formula & space group & system & observed & method & remark & result \\
\hline
NbAlO4 & P2 & P on the O site (PO) (site 4 of 6), 1 of 24 replaced & - & SCAN+rVV10 & - & net spin moment of the cell 1 μB \\
NiPSe3 & C2/m & ultrathin sheet, 1L nanosheet & bulk NiPSe3 (C2/m): optical gap 1.2 eV & DFT-HSE06 & not the ground state & calculated band gap 1.72 eV \\
NbTaSr2O6 & Fm-3m & - & - & DFT (LDA) & - & formation energy -3.24 eV per atom \\
Pd5YTe & P4/mmm & neutral Y vacancy (VY), supercell size: 28 atoms, reference: pure elements & - & DFT-PBEsol & - & formation energy 4.66 eV \\